Computed values

InP(110) surface without adsorbates, reaction MeOH → OMe* + H* (dissociative adsorption), A = 1.47 nm² per surface cell; transition-state theory on ωB97M-V//r²SCAN+rVV10 (remark: r2SCAN+rVV10 missed its lab check on barriers); log10 of the rate constant of crossing the barrier in s⁻¹ (from the adsorbed state, 400 °C): 1.4